First-principles data

Q: What does r2SCAN give for Be2Mo [P63/mmc]?
A: The modulus of rigidity is 169 GPa and the Young's modulus is 398 GPa.

Task: estimate the r2SCAN+rVV10 result for Hf20CsC16Sb8 [P-3m1].
Answer: modulus of rigidity 35 GPa and Young's modulus 91 GPa

Task: estimate the r2SCAN result for Al3CrMoSi [C2].
Answer: modulus of rigidity 78 GPa and Young's modulus 197 GPa

Q: What does r2SCAN give for SnCr2F7 [P2]?
A: The modulus of rigidity is 23 GPa and the Young's modulus is 55 GPa.

Q: What does r2SCAN give for L12 AlHf3?
A: The modulus of rigidity is 71 GPa and the Young's modulus is 176 GPa.

Task: estimate the r2SCAN result for TaMo7Ge4Si12 [P4/mmm].
Answer: modulus of rigidity 177 GPa and Young's modulus 413 GPa

Q: What does r2SCAN give for ZnRb2H4 [Pnma]?
A: The modulus of rigidity is 11 GPa and the Young's modulus is 28 GPa.

Task: estimate the r2SCAN+U result for Ba2Sr3V3O13 [P-1].
Answer: modulus of rigidity 33 GPa and Young's modulus 85 GPa